{"formula": "cubic barium sulfide (100)/orthorhombic GeAsSe(001)", "xc": "r2SCAN+rVV10", "ideal work of separation (W_sep) [J m⁻²]": 0.346, "shortest distance across the interface [Å]": 3.29, "dipole potential step across the interface [eV]": -0.528}
{"formula": "cubic lanthanum hexaboride (111)/monoclinic molybdenum dioxide (100)", "xc": "r2SCAN+rVV10", "ideal work of separation (W_sep) [J m⁻²]": 1.88, "shortest distance across the interface [Å]": 1.47, "work function of LaB6 minus that of MoO2 [eV]": -0.355}
{"formula": "hexagonal zinc oxide (10-10)/ferroelectric orthorhombic hafnium oxide (100)", "xc": "r2SCAN+rVV10", "ideal work of separation (W_sep) [J m⁻²]": 1.64, "shortest distance across the interface [Å]": 1.96, "dipole potential step across the interface [eV]": -0.661}
{"formula": "cubic barium oxide (100)/cubic barium sulfide (100)", "xc": "r2SCAN+rVV10", "ideal work of separation (W_sep) [J m⁻²]": 0.448, "shortest distance across the interface [Å]": 2.97, "dipole potential step across the interface [eV]": -0.774}
{"formula": "cubic barium selenide (100)/hexagonal tungsten diselenide (0001)", "xc": "r2SCAN+rVV10", "ideal work of separation (W_sep) [J m⁻²]": 0.344, "shortest distance across the interface [Å]": 3.50, "dipole potential step across the interface [eV]": -0.287}
{"formula": "Pmc21 AlGaN2(010) [wurtzite (10-10)] on Cmc21 Al4CO4(110)", "xc": "r2SCAN+rVV10", "ideal work of separation (W_sep) [J m⁻²]": 1.42, "shortest distance across the interface [Å]": 1.96, "dipole potential step across the interface [eV]": -0.888}
{"formula": "cubic hafnium carbide (100)/hexagonal zinc oxide (10-10)", "xc": "r2SCAN+rVV10", "remark": "this method failed a lab check: work of separation", "ideal work of separation (W_sep) [J m⁻²]": 1.52}
{"formula": "cubic titanium nitride (100)/cubic barium fluoride (110)", "xc": "r2SCAN+rVV10", "remark": "this method failed a lab check: work of separation", "ideal work of separation (W_sep) [J m⁻²]": 0.588}
{"formula": "orthorhombic barium disilicate (100)/hexagonal lithium peroxide (10-10)", "xc": "r2SCAN+rVV10", "ideal work of separation (W_sep) [J m⁻²]": 0.691, "shortest distance across the interface [Å]": 2.04, "dipole potential step across the interface [eV]": 0.221}
{"formula": "cubic vanadium nitride (100)/AlB2-type yttrium disilicide (11-20), fit 2", "xc": "r2SCAN+rVV10", "ideal work of separation (W_sep) [J m⁻²]": 1.23, "shortest distance across the interface [Å]": 1.82, "work function of VN minus that of YSi2 [eV]": -0.0756}
{"formula": "orthorhombic Pd2B(110)/tetragonal tin dioxide (110), fit 2", "xc": "r2SCAN+rVV10", "remark": "this method failed a lab check: work of separation", "ideal work of separation (W_sep) [J m⁻²]": 1.45}
{"formula": "cubic scandium antimonide (100)/cubic calcium selenide (100), fit 2", "xc": "r2SCAN+rVV10", "remark": "this method failed a lab check: work of separation", "ideal work of separation (W_sep) [J m⁻²]": 0.407}
{"formula": "cubic gallium arsenide (110)/tetragonal zinc cyanamide (110)", "xc": "r2SCAN+rVV10", "ideal work of separation (W_sep) [J m⁻²]": 0.474, "shortest distance across the interface [Å]": 2.05, "dipole potential step across the interface [eV]": -0.271}
{"formula": "P4/nmm LaOCl(001) on P4/nmm ThOS(001)", "xc": "r2SCAN+rVV10", "ideal work of separation (W_sep) [J m⁻²]": 0.914, "shortest distance across the interface [Å]": 3.03, "dipole potential step across the interface [eV]": -0.220}
{"formula": "cubic xenon(100)/chalcopyrite-type CuPN2(101)", "xc": "r2SCAN+rVV10", "ideal work of separation (W_sep) [J m⁻²]": 0.350, "shortest distance across the interface [Å]": 2.65, "dipole potential step across the interface [eV]": -0.967}
{"formula": "Pm-3m FeCo(110) on Fm-3m Li2S(110)", "xc": "r2SCAN+rVV10", "remark": "this method failed a lab check: work of separation", "ideal work of separation (W_sep) [J m⁻²]": 1.46}
{"formula": "fcc gold(100)/tetragonal barium orthostannate (001)", "xc": "r2SCAN+rVV10", "remark": "this method failed a lab check: work of separation", "ideal work of separation (W_sep) [J m⁻²]": 0.750}
{"formula": "tetragonal Pd4Se(100)/cubic indium antimonide (110)", "xc": "r2SCAN+rVV10", "remark": "this method failed a lab check: work of separation", "ideal work of separation (W_sep) [J m⁻²]": 2.46}
{"formula": "R-3m PtCoO2(0001) on Pmc21 AlGaN2(100) [wurtzite (11-20)]", "xc": "r2SCAN+rVV10", "remark": "this method failed a lab check: work of separation", "ideal work of separation (W_sep) [J m⁻²]": 4.27}
{"formula": "antifluorite potassium telluride (111)/tetragonal silver gallium sulfide (103)", "xc": "r2SCAN+rVV10", "ideal work of separation (W_sep) [J m⁻²]": 0.481, "shortest distance across the interface [Å]": 2.59, "dipole potential step across the interface [eV]": -2.57}
{"formula": "tetragonal hafnium oxide (100)/tetragonal AlInAs2(100) [zincblende (110)]", "xc": "r2SCAN+rVV10", "ideal work of separation (W_sep) [J m⁻²]": 1.26, "shortest distance across the interface [Å]": 1.72, "dipole potential step across the interface [eV]": -2.47}
{"formula": "P-3m1 MgI2(0001) on C2/m As2Te3(001)", "xc": "r2SCAN+rVV10", "ideal work of separation (W_sep) [J m⁻²]": 0.213, "shortest distance across the interface [Å]": 3.65, "dipole potential step across the interface [eV]": -0.194}
{"formula": "hexagonal tungsten carbide (10-11)/trigonal MgO2H2(0001)", "xc": "r2SCAN+rVV10", "remark": "this method failed a lab check: work of separation", "ideal work of separation (W_sep) [J m⁻²]": 0.782}
{"formula": "cubic iridium(110)/bcc tantalum(110), fit 3", "xc": "r2SCAN+rVV10", "ideal work of separation (W_sep) [J m⁻²]": 6.92, "shortest distance across the interface [Å]": 2.58, "work function of Ir minus that of Ta [eV]": 0.125}
{"formula": "tetragonal Ba3In2O6(001)/cubic cadmium sulfide (100)", "xc": "r2SCAN+rVV10", "ideal work of separation (W_sep) [J m⁻²]": 0.852, "shortest distance across the interface [Å]": 2.20, "dipole potential step across the interface [eV]": -1.54}
{"formula": "cubic indium arsenide (110)/cubic potassium manganese fluoride (110), fit 2", "xc": "r2SCAN+rVV10", "ideal work of separation (W_sep) [J m⁻²]": 0.737, "shortest distance across the interface [Å]": 2.25, "dipole potential step across the interface [eV]": 0.817}
{"formula": "monoclinic vanadium pentoxide (001)/tetragonal scandium vanadate (100)", "xc": "r2SCAN+rVV10", "ideal work of separation (W_sep) [J m⁻²]": 0.467, "shortest distance across the interface [Å]": 2.39, "dipole potential step across the interface [eV]": -0.728}
{"formula": "orthorhombic Ru5Si3(110)/trigonal magnesium iodide (0001)", "xc": "r2SCAN+rVV10", "remark": "this method failed a lab check: work of separation", "ideal work of separation (W_sep) [J m⁻²]": 0.531}
{"formula": "hexagonal cadmium sulfide (11-20)/triclinic calcium pyrovanadate (100), fit 2", "xc": "r2SCAN+rVV10", "ideal work of separation (W_sep) [J m⁻²]": 0.691, "shortest distance across the interface [Å]": 2.34, "dipole potential step across the interface [eV]": 0.596}
{"formula": "barium(110) coating on potassium bromide (110)", "xc": "r2SCAN+rVV10", "remark": "this method failed a lab check: a work of adhesion's change between two substrates", "separation work [J m⁻²]": 0.360, "adhesion energy W_ad (capped at twice the metal's surface energy) [J m⁻²]": 0.356, "contact angle [deg]": 96.2}
{"formula": "titanium dioxide (112) (I4_1/amd)/triclinic HZO(001) [baddeleyite (001)]", "xc": "r2SCAN+rVV10", "ideal work of separation (W_sep) [J m⁻²]": 2.33, "shortest distance across the interface [Å]": 1.92, "dipole potential step across the interface [eV]": 0.399}
{"formula": "cubic barium oxide (100)/cubic cesium bromide (100)", "xc": "r2SCAN+rVV10", "ideal work of separation (W_sep) [J m⁻²]": 0.170, "shortest distance across the interface [Å]": 3.64, "dipole potential step across the interface [eV]": 0.341}